ZrPtZn (space group P-62m), on the lattice of ZrPtAl; r2SCAN (remark: doubtful: it relaxed to a cell whose proportions differ from the given one's by over 8%); computed band gap: 0.0 eV
ScZr4In (space group Cmmm); PBEsol; elastic Debye temperature: 265.2 K
V3AuCu (space group I4mm); PBEsol; formation energy: -0.1 eV/atom
SrPbS2 (space group P4/mmm); WC; formation energy: -1.5 eV/atom